First-principles data

At the HSE06 hybrid DFT level, Na2PaUO6 (P21/c) shows a computed band gap of 3.9 eV.
At the HSE06 hybrid DFT level, Na2PaSb2Se6 (C2/m) shows a computed band gap of 1.6 eV.
According to r2SCAN meta-GGA, LaNbSi3 (P63/mmc) has a computed band gap of 0.0 eV.
According to HSE06 hybrid DFT, Hf3TeBr7 (Cm) has a computed band gap of 0.9 eV.